First-principles data

Task: estimate the r2SCAN result for Sc substituting for Al at the coincidence interface of Al3Sc(111) with N-terminated wurtzite AlN(000-1) (one antisite atom per 1.16 nm², matched at 4:13 surface cells, rotated by 13.9°, AlN strained by 3.2% and 3.2%) (remark: not checked against measurements; an idealized interface, with no sites tried inside the AlN; the conductor would break within itself first; the fracture surfaces are metastable; includes a transfer of charge that parted faces wouldn't have).
Answer: free-surface segregation energy from a substitutional site in bulk Al3Sc (negative if bound) (antisite atom on the AlN fracture surface) -5.80 eV

Task: estimate the r2SCAN result for substitutional Cu on the Sc site at the Al3Sc(111)/Ti(0001) coincidence interface (one solute atom per 0.87 nm², matched at 1:4 surface cells, rotated by 0°, Ti strained by -1.6% and -1.6%) (remark: not checked against measurements; an idealized interface, with no sites tried inside the Ti; the conductor would break within itself first).
Answer: free-surface segregation energy from a substitutional site in bulk Al3Sc (negative if bound) (solute on the Al3Sc fracture surface) -0.54 eV